DFT results

compound  space group  system  method  remark  result
amorphous SiO₂ with 4.1×10¹⁴ OH/cm²  -  reaction O-H* + Ru(EtCp)2 → O-Ru(EtCp)* + EtCpH (Ru(EtCp)2 = bis(ethylcyclopentadienyl)ruthenium) at a full inhibitor layer of HCOOH (bound by HCOOH + OH* → CHO2* + H2O; 4.1 per nm²), less one molecule per cell,, 1.45 nm² surface unit cell, gas-phase pressure of 10 Pa  transition-state theory on ωB97M-V//r2SCAN+rVV10  not checked against measurements; from a constrained structure, not a true saddle; one patch of a glass that a learned potential made; the slab has a lower form; with estimated vibrations  log10(net TOF / s⁻¹) at 150 °C, without competing reactions -30.8; log10(net TOF / s⁻¹) at 250 °C, without competing reactions -25.6; log10(net TOF / s⁻¹) at 350 °C, without competing reactions -22.0
tetragonal (P42/nmc) ZrO₂ co-doped with 6.25 at.% La and 6.25 at.% Nb (cation basis)  -  epitaxially strained to the (001) plane of the polar phase at 0% biaxial strain, in its own lowest-energy orientation, single Zr₂₈La₂Nb₂O₆₄ SQS  DFT (PBEsol)  the same calculation in r2SCAN+rVV10 missed its lab check  mean static k value at fixed strain 53.5; strain-clamped static relative permittivity normal to the film, fourfold axis perpendicular to the film normal 65.6; ε_min^S (static, smallest principal value) 21.7; ε2^S (static, ε1^S ≤ ε2^S ≤ ε3^S, principal values) 65.5; largest principal static εr at constant strain 73.3
amorphous InGaZnO₄ with a low mass density of 5.24 g cm⁻³  -  O atom (bonded to 1 In, 1 Ga and 2 Zn at 1.88 to 2.29 Å), melt-quench model no. 8, without defects  LAK on r2SCAN geometries  such values missed their lab check; a learned potential made the glass; the sign means little, as η is near 1  C_Q (e²qQ/h) of ¹⁷O -1.61 MHz
Os lattice-matched in-plane to an Ni(100) substrate  -  -  r2SCAN+rVV10  -  biaxial misfit strain relative to fcc (100) at equal atomic volume (tensile positive) -9.2 %
Hf₅ZnSb₃  P6₃/mcm  structure optimized with r2SCAN  r2SCAN + Boltzmann transport with a constant relaxation time  this method missed its lab check on Hall coefficients for a constant mean free path  ordinary RH at 295 K (H ∥ a, low-field limit, negative if electron-like) 5.31 ×10⁻¹⁰ m³/C; low-field ordinary Hall coefficient RH at 295 K for B ∥ c -15.7 ×10⁻¹⁰ m³/C; direction-averaged initial slope dρ_H/dB of the ordinary Hall resistivity at 295 K (negative if electron-like) -1.69 ×10⁻¹⁰ m³/C
Si-I  -  Br_Si, each chemical potential set to the energy per atom of the pure element  r2SCAN with HSE06 band edges  not checked against measurements  formation energy with the Fermi level at midgap 2.94 eV; q minimizing the formation energy E_f(q) at EF = Eg/2 above the VBM 1 e
amorphous Al₂O₃ with 7.2×10¹⁴ OH/cm²  -  reaction [C5H7O2]* + AlMe2(OiPr) → Me* + [C5H7O2]AlMe(OiPr)* (AlMe2(OiPr) = isopropoxodimethylaluminium) at a full inhibitor layer of acetylacetone (enol) (bound by Hacac + OH* → C5H7O2* + H2O; 3.6 per nm²), less one molecule per cell,, in-plane cell area 1.11 nm²  optB88-vdW//r2SCAN+rVV10  not checked against measurements; one patch of a glass that a learned potential made; the slab has a lower form  energy change of reaction from isolated reactants to adsorbed products -1.01 eV
Heusler MgNi2In  Fm-3m  (111) top surface, current along [10-1], single crystal with fully diffuse surfaces  r2SCAN + a Boltzmann size-effect model  not checked against measurements; its bulk resistivity comes from a calculation that missed its lab check  thin-film resistivity at 295 K and 5 nm thickness 14.8 micro-ohm cm; thin-film resistivity at 295 K and 10 nm thickness 10.7 micro-ohm cm; thin-film resistivity at 295 K and 20 nm thickness 8.52 micro-ohm cm
RhAl/ZrO₂/RhAl capacitor (polar Pca2_1 (001) film, (110) electrodes, short-circuited)  -  8 cation layers, mismatch taken up by straining the CsCl-type RhAl, abrupt interfaces, no domain walls, P = 0 taken at cubic fluorite  r2SCAN+rVV10  not checked against measurements  P⊥(mid-film)/P⊥(bulk) 111 %
amorphous In-Ga-Zn-O (In:Ga:Zn = 1:1:4)  -  O atom (bonded to 1 In and 3 Zn; 3.89 Å from the defect) at interstitial H (charge +1; as a hydroxyl; nearest metals Zn at 2.5 Å, In at 2.6 Å, Ga at 2.7 Å, In at 2.8 Å and Zn at 2.9 Å)  HSE06 on r2SCAN geometries  such values missed their lab check; a learned potential made the glass  C_Q (e²qQ/h) of ¹⁷O -1.47 MHz
clean Ru(0001)  -  reaction Ru(C6H6)(chd) → Ru(chd)* + C6H6* (Ru(C6H6)(chd) = (benzene)(1,3-cyclohexadiene)ruthenium) at a full inhibitor layer of bis(dimethylamino)dimethylsilane (bound by SiMe2(NMe2)2 → SiC6H17N2* + ½ H2; 1.9 per nm²), 1.57 nm² surface unit cell, gas-phase pressure of 10 Pa  transition-state theory on optB88-vdW//r2SCAN+rVV10  not checked against measurements; a higher saddle may lie on the way; an unconfirmed saddle; the inhibitors move aside, over an unknown barrier; with estimated vibrations  log10 of the rate constant from the adsorbed state in s⁻¹ at 250 °C 0.6
hafnon (HfSiO₄)  -  Vac_O, q = 0  DFT (r2SCAN)  such values missed their lab check  initial-state O 1s BE shift vs. the perfect crystal (avg. of 2 atoms, 3.4 Å from defect center) -0.01 eV
F-doped Σ11 (113)[11̄0] symmetric tilt grain boundary in fcc Ir  -  Γ = 1/0.86 atoms/nm²  DFT (r2SCAN)  only its sign was checked against measurements  ΔW_sep per solute atom (Rice-Wang), solute at the most stable site of either fracture surface, negative for embrittlement -3.71 eV; change in work of separation per unit area (solute at its most stable site on either fracture surface) -0.69 J/m2
beta-Si₃N₄  -  Ptᵢ  r2SCAN with HSE06 band edges  a lower state may be missing; spin-orbit coupling matters here, and is left out; less sure for a partly filled d or f shell; the host's gap may be too narrow  ε(2+/1+) − Ev 1.10 eV; Ec − ε(2+/1+) 4.67 eV; ε(1+/0) − Ev 1.89 eV; Ec − ε(1+/0) 3.88 eV; ε(0/2-) − Ev 4.01 eV; Ec − ε(0/2-) 1.75 eV
Nb₄N₃  I4/mmm  Al_Nb, energetically preferred site among the inequivalent ones  PBEsol on r2SCAN geometries  not checked against measurements  E_sol(Al), μ_Al = E_bulk(Al), μ_Nb = E_bulk(Nb) 0.96 eV
gaseous TiCl4(NH3)  -  name: amminetetrachlorotitanium  binary-encounter-Bethe (BEB) theory on Hartree-Fock orbitals with an ωB97M-V threshold  not checked against measurements; Hartree-Fock's electronic state may differ from DFT's  electron-impact total ionization cross section (TICS) at 12 eV 0.277 Å²; electron-impact total ionization cross section (TICS) at 15 eV 2.05 Å²; electron-impact total ionization cross section (TICS) at 20 eV 6.42 Å²; electron-impact total ionization cross section (TICS) at 30 eV 12.3 Å²; electron-impact total ionization cross section (TICS) at 50 eV 17.1 Å²; electron-impact total ionization cross section (TICS) at 70 eV 18.0 Å²
missing oxygen atom in amorphous In-Ga-Zn oxide with In, Ga and Zn in the atomic ratio 2:1:3  -  per-site values, averaged  HSE06 (relaxed in HSE06)  a learned potential made the glass; not checked against measurements; the RPA puts such levels lower in energy; leaves out sites that trap nothing, so probably too deep for the whole film; some of its traps are shallow in r2SCAN, and may ionise in a larger cell  Ec − ε(2+/0) -0.24 eV; CTL (+2/0) depth from the CBM, including any downhill hop at each charge -0.48 eV; ε(+2/0) below the CBM, with both charge states at the same site -0.02 eV
PtAl₂  Fm3̄m  Cl bound to the Pt vacancy, nearest neighbors of Cl: 8 Al  PBEsol on rescaled r2SCAN geometries  not checked against measurements; a lower, broken-up form of the interstitial isn't counted  vacancy trapping energy of interstitial chlorine neglecting zero-point energy (positive when trapping is favorable) 3.71 eV; Cl–vacancy binding energy (relative to interstitial Cl, positive for attraction, with r2SCAN ZPE correction) 3.72 eV
the gas-phase dissociation HfOCl⁻ → HfO⁻ + Cl  -  -  ωB97M-V//ωB97X-D3(BJ)  not checked against measurements  fragmentation energy at 0 K 5.65 eV
bond-breaking step HCO* → CH* + oxygen adatom on rhodium (111) with a preadsorbed CHC density of 4.0 nm⁻²  -  slab cell with a surface area of 1.01 nm²  harmonic transition-state theory on optB88-vdW//rev-vdW-DF2  the same calculation in rev-vdW-DF2 missed its lab check on clean surfaces' barriers; the surface itself rearranges; counts from the reactant's rearranged layer  log10 of the backward rate constant in site⁻¹ s⁻¹ at 300 °C and unit coverages -3.4
SrSn₄  Cmcm  relaxed using the r2SCAN functional, a the shortest axis and b the longest  DFT (r2SCAN)  -  ρλ along the a axis at constant λ 11.8 ×10⁻¹⁶ Ω m²; ρλ along the b axis at constant λ 16.3 ×10⁻¹⁶ Ω m²; product of bulk resistivity and electron mean free path for current along c, with constant mean free path 17.1 ×10⁻¹⁶ Ω m²; constant-mean-free-path ρλ (harmonic mean over the three principal axes) 14.7 ×10⁻¹⁶ Ω m²
P–Cs pair (neutral atoms, isolated)  -  ΔE = E_pair − ΣE_atom, lowest electronic state identified  scalar-relativistic MP2  not checked against measurements  potential energy of interaction with the atoms 1 Å apart 162.7 eV; potential energy of interaction with the atoms 1.1 Å apart 113.0 eV; potential energy of interaction with the atoms 1.2 Å apart 78.14 eV; potential energy of interaction with the atoms 1.3 Å apart 53.32 eV; potential energy of interaction with the atoms 1.4 Å apart 35.93 eV; potential energy of interaction with the atoms 1.5 Å apart 23.97 eV
clean (010)-oriented NiSi surface (Pnma convention, b shorter than a and c)  -  N atom (in N2; bonded to N, and to Ni of the surface) of reacted N2O (split into N2 (on Ni) and O (on Si)), surface coverage 0.89 nm⁻²  PBEsol ΔSCF on r2SCAN+rVV10 geometries  not checked against measurements; the thin slab distorts; the surface is metastable, as it has a lower form; other products may be lower  core-level N 1s binding-energy shift (relative to N bonded to N and O in gaseous N2O, after adding the adsorbate-free surface's work function) -7.21 eV
phosphorus-substituted Al₀.₇₅Sc₀.₂₅N in the wurtzite structure at an anion-site concentration of 8.33%  -  0 GPa, Al₃₆Sc₁₂P₄N₄₄ quasirandom supercell, single configuration  hybrid DFT (HSE06)  -  vL along c at constant D 9.30 km/s